When Ba₂BiMg₄Sn₃ (No. 115) is calculated with r2SCAN, the elastic constant (C11) is 68.9 GPa, the elastic constant (C12) is 26.0 GPa, the elastic constant (C13) is 24.8 GPa, the elastic constant (C33) is 71.2 GPa, the elastic constant (C44) is 27.9 GPa and the elastic constant (C66) is 20.5 GPa. When Sr2PdAu (P21/m) is calculated with r2SCAN, the elastic constant (C46) is -0.1 GPa. We ran r2SCAN+rVV10 on CoFeS₂ (No. 39) and found that its elastic constant (C44) is 17.6 GPa, its elastic constant (C55) is 15.2 GPa and its elastic constant (C66) is 45.1 GPa. We ran r2SCAN on P₂Pr (No. 14) and found that its elastic constant (C44) is 52.0 GPa, its elastic constant (C55) is 58.5 GPa, its elastic constant (C66) is 51.6 GPa, its elastic constant (C15) is -2.8 GPa, its elastic constant (C25) is -8.2 GPa and its elastic constant (C35) is 13.6 GPa. When CoPdTe₄ (No. 10) is calculated with r2SCAN+rVV10, the elastic constant (C46) is -9.3 GPa. We ran r2SCAN on AsRh₂SnSr (No. 129) and found that its elastic constant (C11) is 147 GPa, its elastic constant (C12) is 83.0 GPa, its elastic constant (C13) is 97.6 GPa, its elastic constant (C33) is 167 GPa, its elastic constant (C44) is 52.1 GPa and its elastic constant (C66) is 33.1 GPa. We ran r2SCAN+rVV10 on C₄H₁₄Br₄N₂Pd (No. 14) and found that its elastic constant (C11) is 43.0 GPa, its elastic constant (C12) is 11.0 GPa, its elastic constant (C13) is 17.6 GPa, its elastic constant (C22) is 27.7 GPa, its elastic constant (C23) is 15.2 GPa and its elastic constant (C33) is 26.8 GPa. We ran r2SCAN on AlFe₂Zn (No. 123) (remark: elastically unstable) and found that its elastic constant (C11) is 152 GPa, its elastic constant (C12) is 160 GPa, its elastic constant (C13) is 99.9 GPa, its elastic constant (C33) is 210 GPa, its elastic constant (C44) is 89.8 GPa and its elastic constant (C66) is 152 GPa. We ran r2SCAN+U on Mg₂MnO₃ (No. 164) and found that its elastic constant (C11) is 311 GPa, its elastic constant (C12) is 88.8 GPa, its elastic constant (C13) is 82.8 GPa, its elastic constant (C33) is 342 GPa, its elastic constant (C44) is 94.0 GPa and its elastic constant (C14) is -16.5 GPa. When AuIrLa₂Pd (No. 129) is calculated with r2SCAN, the elastic constant (C11) is 117 GPa, the elastic constant (C12) is 76.9 GPa, the elastic constant (C13) is 64.7 GPa, the elastic constant (C33) is 148 GPa, the elastic constant (C44) is 27.6 GPa and the elastic constant (C66) is 44.8 GPa. When Ba₄FeO₈Ru (No. 65) is calculated with r2SCAN+U, the elastic constant (C11) is 196 GPa, the elastic constant (C12) is 72.1 GPa, the elastic constant (C13) is 53.2 GPa, the elastic constant (C22) is 182 GPa, the elastic constant (C23) is 72.1 GPa and the elastic constant (C33) is 196 GPa. When NiWO4 (P21/c) is calculated with r2SCAN+U, the elastic constant (C11) is 266 GPa, the elastic constant (C12) is 145 GPa, the elastic constant (C13) is 125 GPa, the elastic constant (C22) is 252 GPa, the elastic constant (C23) is 160 GPa and the elastic constant (C33) is 350 GPa. We ran r2SCAN on GaNiPd₂ (No. 69) and found that its elastic constant (C44) is 49.1 GPa, its elastic constant (C55) is 80.8 GPa and its elastic constant (C66) is 82.3 GPa. When NbSSe (No. 160) is calculated with r2SCAN+rVV10, the elastic constant (C11) is 173 GPa, the elastic constant (C12) is 54.2 GPa, the elastic constant (C13) is 8.8 GPa, the elastic constant (C33) is 48.0 GPa, the elastic constant (C44) is 12.9 GPa and the elastic constant (C14) is 3.0 GPa. We ran r2SCAN+rVV10 on C16H20CuMo6N6O22 (P-1) and found that its elastic constant (C44) is 23.6 GPa, its elastic constant (C55) is 12.6 GPa, its elastic constant (C66) is 17.5 GPa, its elastic constant (C14) is -3.5 GPa, its elastic constant (C15) is 2.7 GPa and its elastic constant (C16) is -7.7 GPa. When AsCa₂Pt₆ (No. 12) is calculated with r2SCAN, the elastic constant (C11) is 243 GPa, the elastic constant (C12) is 100 GPa, the elastic constant (C13) is 120 GPa, the elastic constant (C22) is 258 GPa, the elastic constant (C23) is 118 GPa and the elastic constant (C33) is 201 GPa.